Simulation summary

- ordered CsI₀.₂₅Cl₀.₇₅ in P4/mmm: HSE06 calculated smallest direct band-gap energy Eg,dir 4.91 eV
- La2SnTe3 in P-4m2: HSE06 calculated smallest direct band-gap energy Eg,dir 0.47 eV